First-principles data

LDA run on (10-10) NiAs-type nickel polonide surface, film thickness 3.6 Å finished: γ_surf = 0.84 J/m²
r²SCAN run on Al₂V₂O₇ (space group C2/c), neutral O vacancy defect (site 2 of 4), 44-atom cell, μi = μi(pure element) (remark: doubtful: it includes the strain energy of another functional's geometry) finished: defect formation enthalpy ΔHf = 6.64 eV
MACE-MPA-0 (machine-learned potential) run on Ta₃Nb₂Au (space group P4/mmm), neutral Nb-on-Ta antisite defect (next to 4 Au, 4 Nb and 6 Ta), 24-atom cell, μi = μi(pure element) finished: defect formation enthalpy ΔHf = -0.12 eV
HSE06 run on Ba₂AuSb, (110)-oriented slab, thickness ≈ 12 Å, indices referred to the ordered cell, As substituted for the outermost Sb finished: VBM depth below vacuum = 3.03 eV
r²SCAN+D3(BJ) run on Ti₄N₃ (space group I4/mmm) finished: volume = 10.6 Å3/atom
LDA run on (11-20) barium fluosilicate surface (space group R-3m), film thickness 10.8 Å finished: VBM depth below vacuum = 8.73 eV
r²SCAN run on Pt₇Ag₅ (space group Pmm2) finished: lattice constant a = 2.790 Å, cell length b = 8.458 Å, cell length c = 8.108 Å
SevenNet-0 (machine-learned potential) run on Sr₂In₃ (space group C2/m), Ag replacing In (9-fold site), 1 out of 18 finished: substitutional energy = 0.12 eV
GGA-PBEsol run on ordered CuGa₀.₅Al₀.₅SSe (space group C2), Pd replacing Cu (site 2 of 2), 1 out of 10 finished: net magnetic moment of the simulation cell (spin only) = 0.944 μ_B, largest local magnetic moment (spin contribution) = 0.327 μ_B
GGA-PBEsol run on Zn₁₂SbAs₇O₂₄ (space group P1) finished: volume = 15.6 Å3/atom
PBEsol+DMFT run on Ru2Ir3Co2 (space group C2/m), (100) surface, 8.7 Å film finished: highest long-lived on-site d-electron moment in the paramagnetic (PM) phase = 1.227 μ_B, largest instantaneous d-shell magnetic moment = 1.788 μ_B, quasiparticle mass enhancement = 1.974
r²SCAN+D3(BJ) run on lithium thioantimonate(III) (space group R-3), Mg replacing Sb, 1 out of 4 finished: net magnetic moment of the simulation cell (spin only) = 1 μ_B, largest local magnetic moment (spin contribution) = 0.154 μ_B
GGA-PBEsol run on (100) Au₈In surface (space group C2/m), film thickness 4.3 Å finished: γ_surf = 1.18 J/m²
rVV10 run on HfPt3S8 (space group C2/m) finished: shear modulus (VRH average) = 23.52 GPa, aggregate Young's modulus Y (VRH) = 59.76 GPa, polycrystalline Poisson's ratio ν (Hill average) = 0.270
GGA-PBEsol run on AuGaSe2 (space group I-42m), (101) surface, 15.4 Å film finished: VBM depth below vacuum = 5.84 eV
r²SCAN+D3(BJ) run on Y₂OI₂ (space group C2/m) finished: electronic density of states near the Fermi level (within about 0.4 eV) = 0.473 states/eV per atom
r²SCAN+rVV10 run on (110) Zr₂CoNiSb₂ surface (space group I-42d), film thickness 4.3 Å finished: WF = 3.93 eV
HSE12s run on (001) Ti₂NbAl₉ surface (space group Immm), film thickness 17.2 Å finished: WF = 4.44 eV
HSEsol run on YMn2Ga4 (space group I4/mmm), (101) surface, 12.1 Å film finished: electronic density of states near the Fermi level (within about 0.2 eV) = 0.360 states/eV per atom, near-EF spin polarization = -34.99 %, largest local magnetic moment (spin contribution) = 4.390 μ_B
vdW-DF-cx run on Mg₈In₆AlCd (space group I4/mmm) finished: electronic density of states near the Fermi level (within about 0.4 eV) = 0.375 states/eV per atom
HSE03 run on Mn₈BeSn₁₅ (space group Imm2) finished: electronic density of states near the Fermi level (within about 0.4 eV) = 0.471 states/eV per atom, near-EF spin polarization = -36.36 %, largest local magnetic moment (spin contribution) = 3.695 μ_B
r²SCAN run on hexagonal digallium trisulfide (space group P6₁), Br replacing S (site 3 of 3), 1 out of 18 finished: lattice constant a = 6.521 Å, cell length c = 18.19 Å, mean distance between the dopant and its 2 nearest neighbours = 2.511 Å, ΔV/V (per-atom volumes) = 2.182 %
MACE-MPA-0 (machine-learned potential) run on Y₂IrGa₃ (space group P6₃/mmc) finished: second-order elastic constant C44 = 64.05 GPa, polycrystalline Poisson's ratio ν (Hill average) = 0.287, isotropic aggregate VP = 4.510 km/s, transverse wave speed cT in a polycrystalline solid = 2.463 km/s, Debye temperature from elastic wave velocities = 308.5 K
rigid-ion Morse (force field) run on NiTi2O5 (space group Cmcm), (001) surface, 4.9 Å film finished: γ_surf = 1.47 J/m²